Pb3SnS4 in P4/mmm was studied in HSE06, where its mean atomic volume equals 26.1 Å^3/atom.